crystal; system; method; remark; gallium-71 quadrupolar coupling C_Q [MHz]
melt-quenched amorphous InGaZnO4 (quench rate 3 K/ps); "Ga atom (bonded to 4 O; 3.74 Å from the defect) at an O vacancy holding one H (charge +1; as H on metal; the missing O was bonded to 3 In; nearest metals In at 2.1 Å, In at 2.1 Å, In at 2.2 Å, Zn at 2.9 Å and Ga at 3.4 Å)"; HSE06 on r2SCAN geometries; "such values missed their lab check; a learned potential made the glass"; 25.4